Compound, Space group, Theory, Rigidity modulus [GPa], Modulus of elasticity in tension [GPa], experimental value
PbTl2O2, #63, r²SCAN+rVV10, 12.7, 32.9, -
Ga2Ir6B, #225, r2SCAN, 115.6, 306, -
NiLuP, #187, r2SCAN, 74, 190, -
Mo2Mg3B6, #65, r2SCAN, 142, 331, -
Cr3Si-type Mo3Si, -, PBE, 129, 330, Young's modulus = 304.11 GPa
IrBiSe, #31, r2SCAN, 65, 166, -
Ir6EuB4, #191, r2SCAN, 123, 315, -
MnRu2Sb, #123, r2SCAN, 99, 255, -
Be20Fe2Re, #227, r2SCAN, 138, 319, -
Hg4PdNi, #123, r2SCAN, 24, 65, -
CrSiP2N6, #8, r2SCAN, 180, 439, -
BiSrBa, #139, r2SCAN, 18.1, 44, -